DFT results

Ta$_{5}$Al$_{3}$C (P$\bar{3}$1m), In replacing Al, sublattice concentration 1/18 by BEEF-vdW => density of states within about 0.4 eV of the Fermi level 0.415 states/eV per atom
Cs$_{2}$OsO$_{2}$F$_{4}$ (C2/m) by r²SCAN => energy of formation -2.26 eV per atom
Ag$_{2}$CdSnTe$_{2}$SSe (P1) by LDA (remark: doubtful: it includes the strain energy of another functional's geometry) => energy of mixing from Ag2CdSnS3Se and Ag2CdSnTe3Se in the Cm structure 5.935 meV/atom
NiAuSn$_{8}$Sb$_{10}$ (Cmmm) by GGA-PBEsol => calculated band gap 0.00 eV
ordered Sn$_{0.25}$Ge$_{0.75}$Te (Amm2) by r²SCAN+rVV10 => density of states within about 0.4 eV of the Fermi level 0.247 states/eV per atom
chalcopyrite CuGaSe$_{2}$, Cr replacing Cu, sublattice concentration 1/8 by GGA-PBEsol => net spin moment of the cell 4.926 μB, largest spin moment on one atom 3.733 μB
tetragonal YC$_{2}$, Se replacing C, sublattice concentration 1/16 by LDA => density of states within about 0.4 eV of the Fermi level 0.247 states/eV per atom
beta-TcCl$_{3}$, nanosheet, 2 layers thick by r²SCAN => calculated band gap 0.00 eV
ordered ZrSb$_{0.5}$P$_{0.5}$ (11$\bar{2}$0) surface (P6$_{3}$/mmc), 9.5 Å slab by BEEF-vdW => density of states within about 0.2 eV of the Fermi level 0.471 states/eV per atom
LaNi$_{4}$Zn$_{2}$ (101) surface (I4/mmm), 11.7 Å slab by MACE-MPA-0 (machine-learned potential) => surface energy 1.36 J/m²
PdGeS3 (Cmc21), sheet, 2 layers by rev-vdW-DF2 => ionization potential 5.63 eV
BaZnTiSe$_{4}$ (100) surface (P4/nbm), 8.1 Å slab by GGA-PBEsol => surface energy 0.22 J/m²
YSc$_{4}$ (I4/mmm) by LDA => density of states within about 0.2 eV of the Fermi level 1.954 states/eV per atom
AuGaS$_{2}$ (R$\bar{3}$m), N replacing S, sublattice concentration 1/14 by HSE06 => calculated widest gap near the Fermi level 1.526 eV, calculated gap between filled and empty levels 0.000 eV
ScAg$_{2}$Zn (001) surface (Cmcm), 9.2 Å slab by LDA => density of states within about 0.2 eV of the Fermi level 0.772 states/eV per atom
In$_{3}$Al$_{2}$AsSb$_{4}$ (C2) by HSE06 => calculated widest gap near the Fermi level 0.971 eV, calculated gap between filled and empty levels 0.971 eV